At the DFT (PBEsol) level, the (11-20) surface plane of PbSiGe2 (space group R3m, No. 160) (4.2 Å slab) shows a surface formation energy of 0.64 J/m2.
According to DFT (PBEsol), F substituting for O in HfTiNO (space group R3m) (14.3% F) has a DOS within ~0.4 eV of EF of 0.438 states/eV per atom.
According to DFT (PBEsol), Ge substituting for Si (site 4 of 8) in WMoSi4 (space group P2) (1 in 24) (remark: doubtful: it includes the strain energy of another functional's geometry) has a ΔE_sub of 0.76 eV.
At the DFT (PBE) level, the neutral point defect V_Hf (site 2 of 2) in Hf3ZrO8 (space group I-42m, No. 121) (24 atoms/cell) shows a largest local spin magnetic moment μ_spin of 0.555 Bohr magnetons.
At the DFT (PBEsol) level, the (11-20) surface plane of ZnGeN2 (space group R3m, No. 160) (8.0 Å slab) shows a surface formation energy of 1.32 J/m2.
At the DFT (r2SCAN) level, the point defect Zr_Nb in ScTaNb2Re2 (space group Imm2, No. 44) (12.5% Zr-doped) shows a DOS within ~0.4 eV of EF of 0.497 states/eV per atom.
According to DFT (r2SCAN), I substituting for Te (next to 3 Sb) in GeSb2Te4 (space group R3m) (1 in 16) has a ΔE_sub of 0.30 eV.
According to SevenNet-l3i5 (machine-learned potential), the point defect Al_Cu in CuCr2Se4 (space group I4_1/amd, No. 141) (1 out of 4) has a ΔE_sub of -1.41 eV.
At the rev-vdW-DF2 level, the neutral point defect W_S (next to 3 Mo) in WMoS4 (space group P-6m2, No. 187) (24 atoms/cell) shows a mean outward NN displacement Δr around the defect of -0.058 Å and a maximum change in position of a host atom of 0.090 Å.
At the DFT (PBEsol) level, the (100) surface of TiTa2W3 (space group P2/m) (11.2 Å film) (remark: doubtful: it includes the strain energy of another functional's geometry) shows a surface formation energy of 3.43 J/m2.
According to DFT (PBE), the (100) surface plane of CsLiTeO4 (space group I-4, No. 82) (9.1 Å slab) has an ionization potential (IP) of 6.76 eV.
According to DFT (PBE), the neutral point defect V_Si (site 1 of 3) in Si3Ge3N8 (space group Pm, No. 6) (28 atoms/cell) has a net μ_spin per cell of 4 Bohr magnetons and a largest local spin magnetic moment μ_spin of 1.036 Bohr magnetons.